Formula; Symmetry; Method; Softest optical mode frequency at q = 0 (negative if unstable) [cm^-1]
V2TiWS8; Pmm2; r²SCAN+D3(BJ); 28.95
ZrPtO4; I41md; PBEsol; 91.10